Computed values

## monoclinic WNbTaHf$_2$C$_5$ (Cm)
r2SCAN results
ρ: 12.70 g/cc
mean distance to the closest neighbouring atom: 2.225 Å
cell parameter a: 10.56 Å
lattice parameter b: 3.181 Å
c: 7.816 Å
conventional unit cell angle β: 119.4 °

## triclinic As$_4$Sb$_4$Se$_5$STe$_6$ (P-1)
PBE+D3(BJ) results
ρ: 6.149 g/cc
mean distance to the closest neighbouring atom: 2.750 Å
cell parameter a: 8.046 Å
lattice parameter b: 8.066 Å
c: 9.774 Å
mean S–neighbor distance (3 nearest neighbors): 2.829 Å

## xenotime YPO$_4$ (I4$_1$/amd)
PBE results
ρ: 4.156 g/cc
mean distance to the closest neighbouring atom: 1.685 Å
cell parameter a: 6.965 Å
c: 6.057 Å
mean P–neighbor distance (4 nearest neighbors): 1.555 Å
experimental value: density = 4.307 g/cm³ (xenotime (zircon type), 299 K, X-ray density, X-ray diffraction), a = 6.89, c = 6.04 Å (xenotime)

## monoclinic Sb$_4$SnGe$_7$ (P2)
PBEsol results
ρ: 6.902 g/cc
mean distance to the closest neighbouring atom: 2.761 Å
cell parameter a: 3.019 Å
lattice parameter b: 23.53 Å
c: 4.058 Å
conventional unit cell angle β: 111.6 °

## monoclinic ZrTiSi$_4$ (Pm)
r2SCAN results
ρ: 4.494 g/cc
mean distance to the closest neighbouring atom: 2.530 Å
mean Zr–neighbor distance (10 nearest neighbors): 2.807 Å

## monoclinic InMgPO$_5$ (P2$_1$/c)
PBEsol results
ρ: 4.040 g/cc
mean distance to the closest neighbouring atom: 1.705 Å
cell parameter a: 7.110 Å
lattice parameter b: 10.47 Å
c: 5.526 Å
conventional unit cell angle β: 92.53 °

## triclinic Ga$_2$InAl$_3$Sb$_6$ (P1)
r2SCAN results
ρ: 4.889 g/cc
mean distance to the closest neighbouring atom: 2.674 Å
cell parameter a: 7.599 Å
lattice parameter b: 7.600 Å
c: 8.460 Å
mean In–neighbor distance (4 nearest neighbors): 2.810 Å

## YLuN2 (P4/mmm)
PBE results
ρ: 8.638 g/cc
mean distance to the closest neighbouring atom: 2.412 Å
mean Y–neighbor distance (6 nearest neighbors): 2.412 Å
mean Lu–neighbor distance (6 nearest neighbors): 2.412 Å

## monoclinic AlGa$_2$BN$_2$P$_2$ (Pm)
r2SCAN results
ρ: 4.106 g/cc
mean distance to the closest neighbouring atom: 1.863 Å
cell parameter a: 5.567 Å
lattice parameter b: 3.340 Å
c: 5.811 Å
conventional unit cell angle β: 90.73 °

## orthorhombic TiZrSe$_4$ (Cmmm)
PBEsol results
ρ: 5.272 g/cc
mean distance to the closest neighbouring atom: 2.545 Å
cell parameter a: 8.870 Å
lattice parameter b: 8.946 Å
c: 3.612 Å
mean Se–neighbor distance (3 nearest neighbors): 2.585 Å

## defect chalcopyrite In$_2$CdSe$_4$ (I-4)
PBE results
ρ: 5.134 g/cc
mean distance to the closest neighbouring atom: 2.647 Å
cell parameter a: 6.007 Å
c: 11.80 Å
mean In–neighbor distance (4 nearest neighbors): 2.640 Å
experimental value: density = 5.54 g/cm³ (β), a = 5.81, c = 11.62 Å (β)

## triclinic Fe$_4$SbAs$_3$S$_4$ (P1)
PBEsol results
ρ: 6.691 g/cc
mean distance to the closest neighbouring atom: 2.236 Å
cell parameter a: 5.663 Å
lattice parameter b: 5.747 Å
c: 5.757 Å
mean Sb–neighbor distance (4 nearest neighbors): 2.462 Å

## In2AsP (Cm)
PBE results
ρ: 5.012 g/cc
mean distance to the closest neighbouring atom: 2.603 Å
cell parameter a: 15.87 Å
lattice parameter b: 4.276 Å
c: 7.406 Å
conventional unit cell angle β: 117.8 °

## hexagonal Ti$_6$BGaSi (P-6)
PBEsol results
ρ: 5.003 g/cc
mean distance to the closest neighbouring atom: 2.479 Å
cell parameter a: 6.804 Å
c: 3.277 Å
mean Si–neighbor distance (9 nearest neighbors): 2.625 Å
mean Ga–neighbor distance (9 nearest neighbors): 2.687 Å

## monoclinic Nb$_3$Ta$_3$C$_4$N$_2$ (Pm)
r2SCAN results
ρ: 10.39 g/cc
mean distance to the closest neighbouring atom: 2.119 Å
cell parameter a: 5.376 Å
lattice parameter b: 2.957 Å
c: 9.022 Å
conventional unit cell angle β: 90.01 °

## ZrTiO4 (Pmc21)
PBEsol results
ρ: 3.043 g/cc
mean distance to the closest neighbouring atom: 1.896 Å
cell parameter a: 3.854 Å
lattice parameter b: 9.375 Å
c: 6.133 Å
mean Zr–neighbor distance (5 nearest neighbors): 2.024 Å
experimental value: ZrTiO4 (orthorhombic, Pbcn): density = 5.15 g/cm³ (theoretical density from unit cell)

## orthorhombic SnCdZnO$_4$ (Pmc2$_1$)
PBEsol results
ρ: 7.203 g/cc
mean distance to the closest neighbouring atom: 2.058 Å
cell parameter a: 3.145 Å
lattice parameter b: 5.292 Å
c: 9.986 Å
mean Cd–neighbor distance (6 nearest neighbors): 2.353 Å

## triclinic Pt$_3$Te$_2$Se$_2$S$_2$ (P1)
PBEsol results
ρ: 9.662 g/cc
mean distance to the closest neighbouring atom: 2.505 Å
cell parameter a: 6.160 Å
lattice parameter b: 6.170 Å
c: 6.197 Å
mean Se–neighbor distance (3 nearest neighbors): 2.528 Å

## hexagonal YLaH$_6$O$_6$ (P-6)
PBEsol results
ρ: 4.299 g/cc
mean distance to the closest neighbouring atom: 1.192 Å
cell parameter a: 6.365 Å
c: 3.632 Å
mean Y–neighbor distance (15 nearest neighbors): 2.558 Å
mean La–neighbor distance (15 nearest neighbors): 2.663 Å

## InGa4Al3SbAs7 (Pm)
PBEsol results
ρ: 4.824 g/cc
mean distance to the closest neighbouring atom: 2.469 Å
cell parameter a: 7.064 Å
lattice parameter b: 4.086 Å
c: 13.57 Å
conventional unit cell angle β: 100.0 °

## rhombohedral Au$_3$AsS$_3$ (R3c)
PBEsol results
ρ: 8.771 g/cc
mean distance to the closest neighbouring atom: 2.308 Å
cell parameter a: 10.55 Å
c: 8.976 Å
mean As–neighbor distance (3 nearest neighbors): 2.347 Å

## Al4PN2As (Amm2)
PBE results
ρ: 3.225 g/cc
mean distance to the closest neighbouring atom: 2.084 Å
cell parameter a: 3.495 Å
lattice parameter b: 7.109 Å
c: 10.02 Å
mean P–neighbor distance (4 nearest neighbors): 2.320 Å

## monoclinic Ni$_6$ScC$_2$S$_2$ (Pm)
PBEsol results
ρ: 5.752 g/cc
mean distance to the closest neighbouring atom: 1.972 Å
cell parameter a: 6.176 Å
lattice parameter b: 3.523 Å
c: 6.780 Å
conventional unit cell angle β: 108.3 °

## cubic Sc$_4$ZnMgO$_8$ (F-43m)
PBEsol results
ρ: 3.981 g/cc
mean distance to the closest neighbouring atom: 2.044 Å
cell parameter a: 8.721 Å
mean Sc–neighbor distance (6 nearest neighbors): 2.106 Å

## In4Ga2AsP2Sb3 (P1)
PBEsol results
ρ: 5.419 g/cc
mean distance to the closest neighbouring atom: 2.520 Å
cell parameter a: 6.082 Å
lattice parameter b: 6.117 Å
c: 9.565 Å
mean P–neighbor distance (4 nearest neighbors): 2.503 Å

## rhombohedral GaAlScInO$_6$ (R3)
PBE results
ρ: 5.340 g/cc
mean distance to the closest neighbouring atom: 1.971 Å
cell parameter a: 5.183 Å
c: 14.13 Å
mean Ga–neighbor distance (6 nearest neighbors): 2.035 Å
mean Sc–neighbor distance (6 nearest neighbors): 2.149 Å

## tetragonal NbTiCN (I-4m2)
PBEsol results
ρ: 6.762 g/cc
mean distance to the closest neighbouring atom: 2.137 Å
cell parameter a: 4.340 Å
c: 8.698 Å
mean N–neighbor distance (6 nearest neighbors): 2.188 Å
mean C–neighbor distance (6 nearest neighbors): 2.156 Å

## tetragonal SrCsBrCl$_2$ (P4mm)
PBEsol results
ρ: 3.274 g/cc
mean distance to the closest neighbouring atom: 3.001 Å
cell parameter a: 5.600 Å
c: 6.007 Å
mean Cl–neighbor distance (2 nearest neighbors): 2.811 Å
mean Br–neighbor distance (2 nearest neighbors): 3.003 Å

## GaSb
PBEsol results
remark: doubtful
ρ: 5.567 g/cc
experimental value: density = 5.61 g/cm³ (300 K)

## cubic TiCsI$_3$ (Pm-3m)
PBEsol results
ρ: 5.031 g/cc
mean distance to the closest neighbouring atom: 3.087 Å
cell parameter a: 5.701 Å
mean I–neighbor distance (2 nearest neighbors): 2.851 Å

## Ge2Bi2Te5 (Cm)
PBEsol results
ρ: 7.080 g/cc
mean distance to the closest neighbouring atom: 2.872 Å
cell parameter a: 13.55 Å
lattice parameter b: 6.097 Å
c: 9.560 Å
conventional unit cell angle β: 134.5 °
experimental value: Ge2Bi2Te5 (trigonal, P-3m1): density = 7.17 g/cm³ (293 K, from X-ray cell)

## monoclinic AlScN$_2$ (Cm)
PBEsol results
ρ: 4.201 g/cc
mean distance to the closest neighbouring atom: 2.060 Å
cell parameter a: 13.17 Å
lattice parameter b: 3.044 Å
c: 6.078 Å
conventional unit cell angle β: 103.3 °